Compound & Space group & System & Method & Result \\
\hline
RuSbAs (100) & #31 & top layer a half-occupied layer of RuSbAs, then RuSbAs, from the bulk band edges & HSE06 & valence band maximum below the vacuum level 4.64 eV \\
TiVN$_2$ & #123 & neutral titanium vacancy ($\mathrm{Vac_{Ti}}$), Ti-rich limit & r2SCAN & E$_{form}$ 3.62 eV \\
Ca$_3$MgTe$_4$ (001) & #123 & top layer CaTe, then MgTe, from the bulk band edges & r2SCAN+rVV10 & electron affinity χ 2.46 eV \\
Cr$_{0.75}$Nb$_{0.25}$B$_2$ & #191 & random alloy & r2SCAN & average volume per atom 8.3 A^3/atom \\